Computed values

BaSrZr2O6 (space group Pmm2), +1.5% uniaxial strain along [001]; LDA; electron effective mass: 0.57 m_e
PtSe2, nanosheet, uniaxially strained in-plane by -0.5%, normal to a shortest lattice vector; PBEsol (remark: doubtful); electron effective mass: 0.28 m_e
ordered Ta0.25Nb0.75N (space group C2), [100], [001] shear strain component = +2.25%; rVV10 (remark: doubtful: the k-points may have missed a band edge, or a crossing of bands); electron effective mass: 0.53 m_e
ordered Mg0.25Cd0.25Zn0.5S (space group P3m1); PBEsol; electron effective mass: 0.17 m_e
Ge2Sb2S5 (space group P-3m1); rev-vdW-DF2; electron effective mass: 0.21 m_e
AlNbO4 (space group P-4m2); PBEsol (remark: doubtful); electron effective mass: 0.67 m_e
ordered HfSnS3.5Se0.5 (space group Cm); r²SCAN; electron effective mass: 0.27 m_e
W2Mo2S7Se (space group P3m1), +2% biaxial strain in the (0001) plane; PBE+D3(BJ) (remark: doubtful: the gap is so narrow that the bands may be inverted); electron effective mass: 0.61 m_e